DFT results

acetylacetone (enol) adsorbed on bare zinc-blende ZnS(110), molecularly adsorbed at 0.82 per nm² by r²SCAN+rVV10 (remark: this method missed its lab check) → ΔE$_{ads}$ (negative means binding) -1.10 eV
ClF3 adsorbed on GaN(0001), with NH2 on three in four of the top Ga atoms and NH3 on the rest, coverage 0.95 per nm², intact by rev-vdW-DF2//r²SCAN+rVV10 (remark: not checked against measurements; the slab has an unscreened polarization field; at best metastable, as a reacted form is lower in r2SCAN+rVV10) → ΔE$_{ads}$ (negative means binding) -0.98 eV
ZrCl$_{4}$/Nb(110), clean surface, molecularly adsorbed at 0.81 per nm² by vdW-DF2 (remark: the same calculation in r2SCAN+rVV10 missed its lab check; partly dissociated, with a bond stretched by over 18%) → ΔE$_{ads}$ (negative means binding) -2.32 eV
H$_{2}$ adsorbed on Al-terminated Al$_{3}$Ta(110) precovered with 8.6 Cl per nm², cell cross-section 1.4 nm^2 by RPBE//rev-vdW-DF2 (remark: the same calculation in rev-vdW-DF2 missed its lab check on clean surfaces; the surface itself rearranges; the layer has a lower arrangement that the search missed; may include a further rebuilding of the surface) → binding energy to the surface (negative if bound) 0.01 eV, change in adsorption energy relative to the clean surface (positive = weaker binding) 0.00 eV
Al(CH$_{3}$CH(CH$_{2}$)CH$_{3}$)Br$_{2}$/Al-terminated D0₂₃-ZrAl$_{3}$(110) by rev-vdW-DF2 (remark: this method missed its lab check) → binding energy to the surface (negative if bound) -2.19 eV, formation energy w.r.t. Al(s) + HBr(g) + CH$_{4}$(g) + H$_{2}$(g) -1.79 eV
EtSH adsorbed on bare Cu(110), coverage 0.93 per nm², intact by rev-vdW-DF2 (remark: the same calculation in r2SCAN+rVV10 missed its lab check) → ΔE$_{ads}$ (negative means binding) -0.98 eV
adsorbed Al(CH$_{3}$)$_{2}$Cl on iPr-amd-precovered (1.2 nm⁻²) Al/Ni-terminated NiAl(110), 1.64 nm² cell, iPr-amd: N,N'-diisopropylacetamidinate by optB88-vdW//rev-vdW-DF2 (remark: the same calculation in rev-vdW-DF2 missed its lab check on clean surfaces) → binding energy to the surface (negative if bound) -0.95 eV
CH3CH2I adsorbed on Ir(111) precovered with 2.5 Me-amd per nm², 1.61 nm² cell, Me-amd: N,N'-dimethylacetamidinate by rev-vdW-DF2 (remark: this method missed its lab check on clean surfaces) → binding energy to the surface (negative if bound) -0.75 eV